Cs4Zr3Se14 (cesium zirconium selenide) (C2/c, #15) by r2SCAN+rVV10 => smallest selenium–selenium separation d_min 2.38 angstrom, d_NN(Zr–Se) 2.57 angstrom, d_NN(Cs–Se) 3.53 angstrom
Zr-Ni-Zn compound Zr4NiZn3 (P4/mmm, #123) by DFT (r2SCAN) => d_NN(Zr–Ni) 2.79 angstrom, d_NN(Zr–Zn) 2.87 angstrom
MnNpSe3 (manganese neptunium selenide) (Cmcm, #63) by DFT (r2SCAN) => d_NN(Mn–Se) 2.55 angstrom, d_NN(Np–Se) 2.85 angstrom
LiAc6Si2S14 (P3, #143) by r2SCAN+rVV10 => d_NN(Si–S) 2.10 angstrom, d_NN(Li–S) 2.68 angstrom, d_NN(Ac–S) 2.95 angstrom
sodium acid fluoride (I4/mcm, #140) by DFT (r2SCAN) => d_NN(H–F) 1.14 angstrom, d_NN(Na–F) 2.42 angstrom
NaBeGaCl4 (sodium beryllium gallium chloride) (P21/m, #11) by DFT (r2SCAN) => d_NN(Be–Cl) 2.00 angstrom, d_NN(Na–Cl) 2.76 angstrom, d_NN(Ga–Cl) 2.88 angstrom
Li-Sr-Tl compound LiSr4Tl3 (R-3m, #166) by DFT (r2SCAN) => d_NN(Sr–Tl) 3.46 angstrom, d_NN(Li–Sr) 3.57 angstrom
Nb-Mn-Pt compound NbMnPt6 (P4/mmm, #123) by DFT (r2SCAN) => d_NN(Nb–Pt) 2.77 angstrom, smallest platinum–platinum separation d_min 2.77 angstrom, d_NN(Mn–Pt) 2.80 angstrom